Computed values

Q: What does r2SCAN+rVV10 give for a free-standing (010) slab of monoclinic (P21/c) HfO2 with 12 cation layers (bare) (remark: this method missed its lab check)?
A: The Δd_1,2/d_bulk (cation layers counted from the surface, average of both surfaces) is -8.1 %, the Δd_2,3/d_bulk (cation layers counted from the surface, average of both surfaces) is 1.6 %, the Δd_3,4/d_bulk (cation layers counted from the surface, average of both surfaces) is -0.5 %, the Δd_4,5/d_bulk (cation layers counted from the surface, average of both surfaces) is 0.2 %, the Δd_5,6/d_bulk (cation layers counted from the surface, average of both surfaces) is 0.0 % and the Δd_6,7/d_bulk (cation layers counted from the surface, average of both surfaces) is 0.0 %.

Task: estimate the r2SCAN+rVV10 result for a free-standing (111) film of 5 cation layers cut from cubic (Fm-3m) ZrO2 (in-plane lattice relaxed, with areas as cut, bare, held to its symmetry) (remark: this method missed its lab check; keeps its phase only while its symmetry is held).
Answer: Δd_1,2/d_bulk (cation layers counted from the surface, average of both surfaces) 1.4 % and Δd_2,3/d_bulk (cation layers counted from the surface, average of both surfaces) 3.1 %